DFT results

Task: estimate the GGA-PBEsol result for InNiSn in F-43m.
Answer: θD^el 283.1 K

Q: What does GGA-PBEsol give for In10PN in P2/m?
A: The volume per atom is 23.3 Å3/atom.

Q: What does GGA-PBEsol give for B2Ga2Al3As7 in R3m?
A: The calculated minimum direct band gap is 0.217 eV.

Q: What does PET-OMat-S (machine-learned potential) give for Ca2Cu2Ge2C in C2/m?
A: The Hill shear modulus is 34.01 GPa, the Hill-averaged Young's modulus is 87.00 GPa, the Poisson's ratio (Voigt–Reuss–Hill average) is 0.279, the polycrystalline longitudinal sound velocity is 4.792 km s⁻¹, the vt (polycrystal) is 2.653 km s⁻¹ and the θD^el is 336.4 K.

Q: What does SevenNet-0 (machine-learned potential) give for MnGa4 in Pnnm (remark: not the ground state)?
A: The lowest optical-branch frequency at the BZ center (negative for an imaginary mode) is -66.95 cm^-1.

Task: estimate the HSE12s result for V3ZrS5Te3 in P3m1 (on the lattice of Hf3ZrS5Te3).
Answer: largest local spin magnetic moment μ_spin 1.932 μB

Task: estimate the rMS-RPBEl result for LiLaPtSn in F-43m.
Answer: enthalpy of formation -0.88 eV per atom

Task: estimate the r²SCAN result for SnGeSi in C2/m (-2.4% biaxial strain in the (100) plane).
Answer: lowest optical-branch frequency at the BZ center (negative for an imaginary mode) 57.55 cm^-1

Q: What does MACE-MPA-0 (machine-learned potential) give for InSi2 in R-3m?
A: The enthalpy of formation is 0.25 eV per atom.

Task: estimate the HSE result for MgSn2Se2Te in P3m1 (remark: doubtful: it includes the strain energy of another functional's geometry).
Answer: enthalpy of formation -0.60 eV per atom

Task: estimate the PET-OMat-S (machine-learned potential) result for Sn5Se3Te2 in Immm.
Answer: volume per atom 29.8 Å3/atom

Task: estimate the r²SCAN result for Mg7Sb in P-6m2.
Answer: volume per atom 22.6 Å3/atom

Task: estimate the mBEEF result for AuCuZnAl in F-43m.
Answer: DOS near EF (about ±0.2 eV) 0.175 states/eV per atom and Fermi velocity averaged over the Fermi surface 14.66 10⁵ m/s

Task: estimate the BKS (force field) result for coesite (SiO2) in C2/c (+2.4% biaxial strain in the (100) plane).
Answer: ΔE vs. the undeformed cell 9.207 meV per atom and average in-plane stress (σxx + σyy)/2 (tensile > 0) 5.248 GPa

Task: estimate the r²SCAN result for rock-salt BaO (-0.5% biaxial strain in the (001) plane) (remark: doubtful: two programs disagree under PBEsol).
Answer: lowest optical-branch frequency at the BZ center (negative for an imaginary mode) 90.54 cm^-1

Task: estimate the rVV10 result for NbS2 in P63/mmc.
Answer: volume per atom 19.7 Å3/atom